Computed values

[DD-PBE0 on HSE06 geometries] C in Fd-3m, Li on C's site, charge +1, spin 1, about C3v symmetry (remark: such values missed their lab check; may be spin-contaminated; not corrected for spin contamination): ZFS parameter D (spin-spin only) = 5696 MHz, magnitude of the spin-spin contribution to the fine-structure parameter E = 0.00 MHz